gaseous PMe3 (name: trimethylphosphine) was studied in binary-encounter-Bethe (BEB) theory on G0W0 levels//ωB97X-D3(BJ) (remark: not checked against measurements), where its total electron-impact ionization cross section at 70 eV equals 13.7 Å², its total electron-impact ionization cross section at 100 eV equals 13.1 Å², its total electron-impact ionization cross section at 200 eV equals 10.0 Å², its total electron-impact ionization cross section at 500 eV equals 5.71 Å² and its total electron-impact ionization cross section at 1000 eV equals 3.42 Å².